Formula, System, Functional, Remark, Initial-state O 1s binding-energy shift (relative to its element's mean in the defect-free film) [eV], Initial-state O 1s binding-energy shift (relative to the same atom without the defect) [eV]
"indium gallium oxide (amorphous, 2 In per 1 Ga)", "O atom (bonded to 2 In and 1 Ga; 1.98 Å from the defect) at interstitial H (charge +1; as a hydroxyl; nearest metals In at 2.5 Å, In at 2.7 Å, Ga at 2.7 Å, In at 2.7 Å and In at 2.9 Å)", r²SCAN, "not checked against measurements; a learned potential made the glass; without the cell's charged background, about 0.2 eV higher per unit of positive charge; with the core hole its sign may differ", -0.28, 0.39
"gallium zinc oxide (amorphous, 1 Ga per 5 Zn)", "O atom (bonded to 1 Ga and 3 Zn; 3.87 Å from the defect) at an O vacancy (charge +2; the missing O was bonded to 4 Zn; nearest metals Zn at 1.9 Å, Zn at 2.0 Å, Zn at 2.3 Å, Zn at 2.4 Å and Ga at 2.9 Å)", r²SCAN, "not checked against measurements; a learned potential made the glass; without the cell's charged background, about 0.2 eV higher per unit of positive charge; with the core hole its sign may differ", 0.36, 0.10
amorphous In-Ga-Zn-O (In:Ga:Zn = 3:2:1), "O atom (bonded to 3 In; 3.22 Å from the defect) at interstitial H (charge -1; as a hydroxyl; nearest metals In at 2.4 Å, Zn at 2.4 Å, In at 2.5 Å, Ga at 2.6 Å and In at 3.1 Å)", r²SCAN, "not checked against measurements; a learned potential made the glass; metals trap two of the electrons, and in HSE06 such forms are almost never as stable as charge +1; without the cell's charged background, about 0.2 eV higher per unit of positive charge; with the core hole its sign may differ", -0.26, 0.10
amorphous In-Ga-Zn-O (In:Ga:Zn = 1:4:1), "O atom (bonded to 1 In, 1 Ga and 1 Zn; 3.23 Å from the defect) at interstitial H (charge -1; as H on metal; nearest metals In at 1.8 Å, Ga at 2.2 Å, Ga at 2.5 Å, Ga at 2.7 Å and In at 2.8 Å)", r²SCAN, "not checked against measurements; a learned potential made the glass; usually not the lowest form at this charge; includes a lasting rearrangement of the glass; without the cell's charged background, about 0.2 eV higher per unit of positive charge; with the core hole its sign may differ", -0.75, 0.06
amorphous In-Ga-Zn-O (In:Ga:Zn = 2:3:1), "O atom (bonded to 1 In and 2 Ga; 2.64 Å from the defect) at interstitial H (charge -1; as H on metal; nearest metals Ga at 1.6 Å, In at 1.9 Å, Ga at 2.9 Å, In at 3.3 Å and Ga at 3.4 Å)", r²SCAN, "not checked against measurements; a learned potential made the glass; usually not the lowest form at this charge; includes a lasting rearrangement of the glass; without the cell's charged background, about 0.2 eV higher per unit of positive charge; with the core hole its sign may differ", 0.20, 0.18
"indium zinc oxide (amorphous, 5 In per 1 Zn)", "O atom (bonded to 3 In; 3.69 Å from the defect) at interstitial H (charge -1; as a hydroxyl; nearest metals In at 2.6 Å, In at 2.8 Å, In at 2.8 Å, In at 2.8 Å and In at 2.8 Å)", r²SCAN, "not checked against measurements; a learned potential made the glass; it may ionize in a larger cell; metals trap two of the electrons, and in HSE06 such forms are almost never as stable as charge +1; includes a lasting rearrangement of the glass; without the cell's charged background, about 0.2 eV higher per unit of positive charge; with the core hole its sign may differ", -0.75, -0.42
amorphous Ga-Zn oxide (Ga:Zn = 5:1), "O atom (bonded to 2 Ga and 1 Zn; 3.21 Å from the defect) at an O vacancy with one H 2.1 Å away (charge -1; as H on metal; the missing O was bonded to 3 Ga; the metals nearest to the vacant site are Ga at 1.5 Å, Ga at 1.6 Å, Ga at 2.1 Å, Ga at 3.2 Å and Zn at 3.3 Å)", r²SCAN, "not checked against measurements; a learned potential made the glass; metals trap two of the electrons; without the cell's charged background, about 0.2 eV higher per unit of positive charge; with the core hole its sign may differ", -0.34, -0.02
"indium gallium oxide (amorphous, 1 In per 5 Ga)", "O atom (bonded to 2 In and 1 Ga; 2.88 Å from the defect) at an O vacancy with one H 2.8 Å away (charge -1; as H on metal; the missing O was bonded to 3 Ga; the metals nearest to the vacant site are Ga at 1.5 Å, Ga at 1.7 Å, Ga at 2.2 Å, Ga at 3.2 Å and Ga at 3.3 Å)", r²SCAN, "not checked against measurements; a learned potential made the glass; metals trap two of the electrons, and in HSE06 such forms are almost never as stable as charge +1; without the cell's charged background, about 0.2 eV higher per unit of positive charge; with the core hole its sign may differ", -0.21, -0.34
"indium gallium oxide (amorphous, 1 In per 2 Ga)", "O atom (bonded to 2 In and 1 Ga; 2.88 Å from the defect) at an O vacancy (charge 0; the missing O was bonded to 2 In and 1 Ga; nearest metals In at 1.6 Å, Ga at 1.8 Å, In at 2.7 Å, Ga at 3.0 Å and Ga at 3.3 Å)", r²SCAN, not checked against measurements; a learned potential made the glass; with the core hole its sign may differ, 0.13, 0.26